Computed values

formula; system; theory; remark; result
vacuum-separated ZrO2 (110) slab containing 8 cation planes and constructed from the non-centrosymmetric orthorhombic structure (space group Pca2_1); polar axis [001], no adsorbates; r²SCAN+rVV10; "the same calculation in HSE06 missed its lab check; the k-mesh can miss a band edge"; ionisation potential from the bulk valence band maximum averaged over the two faces 6.11 eV
isolated slab with 8 metal-atom layers built from bulk P42/nmc HfO2 in the (100) orientation; hkl for a 3.6 × 3.6 × 5.2 Å cell, surface substitution of 1 × (2 N for 3 O) per 37 Å² cell per side; r²SCAN+rVV10; "the same calculation in HSE06 missed its lab check; it may have no barrier to the lower form; only metastable; the k-mesh can miss a band edge"; ionisation potential from the bulk valence band maximum averaged over the two faces 6.44 eV
vacuum-separated Hf0.5Zr0.5O2 (001) slab containing 6 cation planes and constructed from the non-centrosymmetric orthorhombic structure (space group Pca2_1); spontaneous polarization along c, Hf/Zr/Hf/Zr plane sequence, 1 NH2⁻/26 Å² added to the + face, 1 H⁺/26 Å² to the − face; HSE06 on r²SCAN+rVV10 geometries; "not checked against measurements; sensitive to the arrangement of H; the k-mesh can miss a band edge"; "IE (positive polar face) 5.88 eV; IP (P⁻ surface) 7.09 eV; P+ surface electron affinity 1.18 eV; electron affinity of the negative polar surface 2.39 eV; calculated band gap (counting any surface states) 4.70 eV"